DFT results

The band of the Si-C stretch of CH3 bonded to Si (mixed with the motion of the slab's own bonds; 9 modes per cell) on Si(111), with one CH3 on each top Si atom (1.2 nm² cell) was studied in GGA-PBEsol, where its harmonic wavenumber (intensity-weighted mean) equals 671 cm-1.

The band of the antisymmetric N-C stretch of CH3 bonded to N (mixed with the rock of CH3 bonded to N; one mode per cell) at the reacting site after the step O-H* + SiMe3(NMe2) → O-SiMe2(NMe2)* + CH4 on SiO₂ (amorphous, surface OH: 4.1 nm⁻²) (computational cell 1.5 nm² in area) was studied in rev-vdW-DF2 (remark: such values missed their lab check in r2SCAN+rVV10; one small patch, and a learned potential made the glass; the product may have lower forms), where its harmonic wavenumber equals 1029 cm-1.

Within r2SCAN meta-GGA, Al on Si's site next to Si on N's site in beta-Si3N4 in P63/m (charge +2, C1 symmetry, local vibrational mode: the 2nd highest of 3, mostly of atoms other than the defect's Al, in a phonon gap) (remark: its lab check passed, but had no case like this) is found to have a harmonic wavenumber of 779 cm-1.

Within rev-vdW-DF2, the band of the bend of OH bonded to two Hf (the highest in wavenumber of 3 such; 2 modes per cell) at the reacting site before the step O-H* + SiMe3(NMe2) → O-SiMe3* + HNMe2 on hydroxylated m-HfO₂(001) with 7.6 bridging OH/nm² (computational cell 1.1 nm² in area) (remark: such values missed their lab check in r2SCAN+rVV10) is found to have a harmonic wavenumber (intensity-weighted mean) of 1106 cm-1.